DFT results

crystal	space group	system	functional	remark	result
F-terminated Si(100)-(2×1) (one F per dimer atom)	-	O atom (bonded to Mo, and to Si of the surface) of intact adsorbed MoO2Cl2, adsorbed at a surface density of 0.85 × 10¹⁴ per cm²	r2SCAN on r2SCAN+rVV10 geometries	a bond of the surface opens	Q_Bader of O (ground state) -1.34 e
a-InGaZnO4	-	In atom (bonded to 6 O; 2.97 Å from the defect) at interstitial H (charge -1; as H on metal; nearest metals Ga at 1.6 Å, Zn at 1.8 Å, Ga at 2.9 Å, In at 3.0 Å and Ga at 3.2 Å)	HSE06 on r2SCAN geometries	such values missed their lab check, which had only other elements; a learned potential made the glass; usually not the lowest form at this charge	quadrupole coupling constant C_Q of ¹¹⁵In 111 MHz
Pt3Ga	P4/mbm, no. 127	DFT-r2SCAN optimised crystal structure	LAK	-	areal ballistic conductance for transport normal to the (001) plane 0.400 ×10¹⁵ S/m²; areal ballistic conductance for transport normal to the (100) plane 0.533 ×10¹⁵ S/m²; areal ballistic conductance for transport normal to the (110) plane 0.535 ×10¹⁵ S/m²; areal ballistic conductance for transport normal to the (101) plane 0.516 ×10¹⁵ S/m²; areal ballistic conductance for transport normal to the (111) plane 0.519 ×10¹⁵ S/m²
dissociation step H2(a) → 2 H(a) over Rh(111) with an adlayer of 3.0 PF3 per nm²	-	1.01 nm² surface supercell	rev-vdW-DF2	this method missed its lab check on clean surfaces' barriers	reverse Ea relative to isolated adsorbed products 0.57 eV; transition-state energy relative to the gas-phase reactant -0.45 eV; ETS(covered) − ETS(clean), both relative to the gas phase 0.00 eV
Ir(acac)(CO)2 adsorbed on Si-terminated IrSi(011) (axes b < a < c)	-	acac: acetylacetonate	rev-vdW-DF2	this method missed its lab check on binding energies	free energy of adsorption with harmonic vibrational contributions at 200 °C and 10 Pa -1.29 eV; free energy of adsorption with harmonic vibrational contributions at 300 °C and 10 Pa -0.98 eV; free energy of adsorption with harmonic vibrational contributions at 400 °C and 10 Pa -0.68 eV
bare (110) face of molybdenum	-	reaction Ru(EtCp)2 → C14H17Ru* + H* (by C-H scission; Ru(EtCp)2 = bis(ethylcyclopentadienyl)ruthenium) at a full inhibitor layer of ethanol (bound by EtOH → C2H5O* + ½ H2; 5.9 per nm²), less one molecule per cell,, 1.54 nm² surface unit cell	r2SCAN+rVV10	not checked against measurements; the reference layer relaxed to a lower form	saddle-point energy relative to the isolated reactants 0.50 eV; activation energy from the adsorbed state 1.23 eV; shift of the transition-state energy by the inhibitor, inhibited less uninhibited surface, each at its best site 3.60 eV; adsorbed-product state energy with respect to the isolated reactants -0.76 eV
Rh_Mo in free-standing monolayer 2H-MoTe2	-	-	dielectric-dependent range-separated hybrid r2SCAN	a charge is only barely stable; such values missed their lab check	trap level Et − Ev (2+/+) 0.00 eV; trap depth Ec − Et (2+/+) 1.90 eV; absolute (+2/+1) transition level (vacuum level = 0) -5.39 eV
Cu(100) (clean surface)	-	ordered monolayer of the sulfonic acid C18H38O3S (R-SO3H → RSO3* + ½ H2, R = octadecyl), surface density 3.94 molecules per nm², 1 in each cell	BEEF-vdW on rev-vdW-DF2 geometries	not checked against measurements	ΔE_rxn per molecule (vs uncoated surface + gas, negative if favourable) -2.03 eV; work function Φ of the uncoated substrate 4.77 eV
α-quartz silica	-	substitutional C impurity at the Si site complexed with a substitutional N impurity at the O site (CSi–NO), charge 0, spin 1/2, about C1 symmetry, nucleus: O with 2 Si at 1.61 Å, 2.74 Å from the atom with the most spin	HSE	-	site-projected net spin of p character (PAW sphere) 0.023 electrons
amorphous Si3N4 with surface densities of 4.3 NH2 and 4.3 NH per nm²	-	dichlorobis(cyclopentadienyl)hafnium adsorbed on a full inhibitor layer of acetic acid (bound by AcOH + NH2* → C2H3O2* + NH3; 4.3 per nm²), less one molecule per cell,, 1.16 nm² surface unit cell	transition-state theory on optB88-vdW//r2SCAN+rVV10	not checked against measurements; one patch of a glass that a learned potential made; the slab has a lower form; with estimated vibrations	Arrhenius activation energy for molecular desorption (250 °C) 1.14 eV; log10 of the first-order rate constant for molecular desorption in s⁻¹ at 150 °C 4.1; log10 of the first-order rate constant for molecular desorption in s⁻¹ at 250 °C 6.7; log10 of the first-order rate constant for molecular desorption in s⁻¹ at 350 °C 8.4
the reaction CH3C(O)2CHC(CH3)O* → acac* + O* on Ru(10-11)	-	acac: acetylacetonate	rev-vdW-DF2	not checked against measurements	reaction energy for separately adsorbed reactants and products -1.02 eV
gas-phase dissociative ionization e⁻ + GaMe2(NHMe) → GaMe2 + NHMe⁺ (rearranged) + 2 e⁻	-	-	r2SCAN-D4//ωB97X-D3(BJ)	not checked against measurements	thermochemical onset at 0 K 9.64 eV